First-principles data

compound; system; theory; remark; E_onset (O K-edge, σ = 0.25 Mb) [eV]; centre of gravity of the oxygen K-edge X-ray absorption spectrum over 528–548 eV [eV]; 1st peak energy in O K-XANES (of 4 peaks) [eV]; absorption peak position E_peak at the O K edge (peak 2 of 4) [eV]; O K-edge photoabsorption peak location (no. 3 of 4) [eV]; O K-edge XAS peak position (4th of 4 peaks) [eV]
a-InGaZnO₄ (cooling rate 3 K/ps); O atom (neighbours Zn at 1.87 Å (which has 4 O), Ga at 1.90 Å (5 O), In at 2.12 Å (6 O)), quenched, defect-free, sample ID 3, 1 eV broadening applied, energy calibrant: measured ZnO peak; LAK with a full core hole on r²SCAN geometries; "such values missed their lab check; a learned potential made the glass"; 531.77; 538.73; 533.5; 537.4; 542.2; 546.6